When a vacancy on the Zn sublattice in ordered ZnSe0.5S0.5 in No. 156 (Wyckoff position 1a at (0, 0, 0), chemical potentials most favourable to the defect) is calculated with r²SCAN with HSE06 band edges, the energy of defect formation with the Fermi level at the gap centre is 0.90 eV.

We ran r2SCAN meta-GGA on a random substitutional alloy of NbxTa1−xC (x = 0.733) in No. 225 and found that its average Nb–C bond length is 2.24 Å and its average Ta–C bond length is 2.23 Å.

When a Cl antisite on the As site in AsCa3Cl3 in No. 221 (at the allowed chemical potentials that minimize its formation energy) is calculated with r²SCAN+rVV10 with HSE06 band edges (remark: further charges may be stable), the energy of defect formation with the Fermi level at the gap centre is 0.03 eV.

We ran r2SCAN meta-GGA on the (100) facet of CaMg2Rh in No. 62 (terminated by 2 Mg over Rh) and found that its displacement of surface magnesium atoms away from the middle of the slab is -0.01 Å.

We ran r2SCAN meta-GGA on a defect pair of B at the Be position and B at the Be position in α-beryllia and found that its (+2/0) transition level above the valence band is 5.25 eV, its (0/−1) acceptor level above the valence band is 6.62 eV and its (−1/−2) double acceptor level above the valence band is 7.08 eV.

When the (0001) surface of AgCSO3F3 in R-3 (ending in 3 F over C) is calculated with r²SCAN+rVV10, the γ_surf is 0.1 J/m2.

When Co interstitial migration in wurtzite gallium(III) nitride (+1 charge state, unpaired electrons: 2) is calculated with RPA+ on r²SCAN's orbitals (remark: this method missed its lab check), the barrier height for (0 0 1) in-plane migration is 1.18 eV.

When the (0001) facet of 6H-A Ba3NiO9Sb2 (terminated by a half-occupied layer of Ni over BaO3) is calculated with r²SCAN+U, the displacement of surface nickel atoms away from the middle of the slab is -0.61 Å.